molybdenum tetraboride (P6_3/mmc, No. 194) by r2SCAN+rVV10 => bulk modulus B_0 292 GPa
Ti2Ni4Pd5Al (P4/mmm, No. 123) by DFT-LDA => bulk modulus B_0 224 GPa
RhSeCl (R3m, No. 160) by r2SCAN+rVV10 => bulk modulus B_0 39 GPa
Rh20As3P8 (P4/mmm, No. 123) by r2SCAN meta-GGA => bulk modulus B_0 188 GPa
NaSc2Ti6Mo2N11 (R-3m, No. 166) by r2SCAN meta-GGA => bulk modulus B_0 233 GPa
NaSr3SiS3 (P-1, No. 2) by r2SCAN meta-GGA => bulk modulus B_0 41 GPa
HoErOsB6 (Pbam, No. 55) by r2SCAN+rVV10 => bulk modulus B_0 228 GPa
NbCoAl (Pnma, No. 62) by r2SCAN meta-GGA => bulk modulus B_0 179 GPa
YAu2 (I4/mmm) by r2SCAN meta-GGA => bulk modulus B_0 108 GPa
Cs8PdI6 (I4/mmm) by r2SCAN+rVV10 => bulk modulus B_0 13 GPa
paraelectric antimony sulphoiodide (Pnma, No. 62) by r2SCAN+rVV10 => bulk modulus B_0 21 GPa
CaYMg17 (R3m) by r2SCAN meta-GGA => bulk modulus B_0 38 GPa
Mg7Ge9O24 (P2) by r2SCAN meta-GGA => bulk modulus B_0 109 GPa
Ba4As2Se (I-42d, No. 122) by r2SCAN meta-GGA => bulk modulus B_0 32 GPa
BaHfSi3O9 (P6_3, No. 173) by r2SCAN meta-GGA => bulk modulus B_0 85 GPa
BaBeTe2 (I-42d) by r2SCAN meta-GGA => bulk modulus B_0 37 GPa
Ta36AuSi17C18 (P-6m2, No. 187) by r2SCAN meta-GGA => bulk modulus B_0 236 GPa
W3MnIr4 (P2/m, No. 10) by r2SCAN meta-GGA => bulk modulus B_0 308 GPa
Sc14Se6S15 (P2_1/m, No. 11) by r2SCAN+rVV10 => bulk modulus B_0 64 GPa
Ti3W2O10 (P2_1/c, No. 14) by r2SCAN+U => bulk modulus B_0 242 GPa
Mn4AlSn2Sb2 (P2/m) by r2SCAN meta-GGA => bulk modulus B_0 40 GPa
Ga2Hf5N3 (R-3m) by r2SCAN meta-GGA => bulk modulus B_0 186 GPa
TaNb4S4 (I4/m) by DFT (PBEsol) => bulk modulus B_0 152 GPa
Er2Au (Pnma) by r2SCAN meta-GGA => bulk modulus B_0 73 GPa
ZnAl2SnP4 (I-4, No. 82) by r2SCAN meta-GGA => bulk modulus B_0 82 GPa
HgMo3Te3 (P6_3/m, No. 176) by r2SCAN meta-GGA => bulk modulus B_0 18 GPa
NaHf2N3 (P-3m1, No. 164) by r2SCAN meta-GGA => bulk modulus B_0 146 GPa
WAl4 (Cm) by r2SCAN meta-GGA => bulk modulus B_0 126 GPa
TaW3C3 (Pm-3m, No. 221) by r2SCAN meta-GGA => bulk modulus B_0 356 GPa
Mg2Pt2W3MoS16 (Cmm2, No. 35) by r2SCAN+rVV10 => bulk modulus B_0 16 GPa
Sr5Sn3 (I4/mcm) by r2SCAN meta-GGA => bulk modulus B_0 29 GPa
NaPtGa2 (P-3m1) by r2SCAN+rVV10 => bulk modulus B_0 55 GPa